optB88-vdW//rev-vdW-DF2 gives Al(Me-amd) adsorbed on Al-terminated θ-CuAl2(001) precovered with 8.2 N per nm² (1.46 nm² cell, Me-amd: N,N'-dimethylacetamidinate) (remark: the same calculation in rev-vdW-DF2 missed its lab check on clean surfaces; the surface itself rearranges; the search may have missed a lower arrangement of the layer; may include a further rebuilding of the surface; it binds differently on the clean surface) an adsorption energy penalty vs. the clean surface (positive = weaker binding) of -0.09 eV.
rev-vdW-DF2 predicts that SnH4 adsorbate on the clean (111) surface of copper (coverage 1.14 per nm², reacted: split into SnH2 (on Cu) and 2 × H (on Cu), 2 Sn-H bonds opened) has a min. d(Sn–Cu), adsorbate Sn to surface Cu of 2.63 angstrom.